compound  symmetry  system  method  vacuum work function [eV]
ordered Ta0.5Nb0.5Se4  P422  (100)-oriented surface, 17.6 Å film  r²SCAN  5.45
ScHfZr2  Pnma  (001)-oriented surface, 6.4 Å film  GGA-PBEsol  3.24
Ag4SbSe4  C2/m  (110)-oriented surface, 11.0 Å film  rMS-RPBEl  5.21
IrPtSn4  P4/mmm  (101)-oriented surface, 14.8 Å film  r²SCAN  4.38